DFT results

At the rev-vdW-DF2 level, dissociation of adsorbed Rh(cyclo[C(CHCH3)CHCHCHCH]) into Rh* and cyclo[C(CHCH3)CHCHCHCH]* on Rh(100) (remark: DFT didn't follow the whole path) shows a transition-state Rh–C bond length for the bond being broken of 2.29 Å, a transition-state imaginary-mode wavenumber with immobile slab atoms, sign dropped of 144 cm-1, a net adsorbate charge at the transition state from Bader analysis of -0.27 e and a ZPE(TS) − ZPE(reactant state) of -0.06 eV.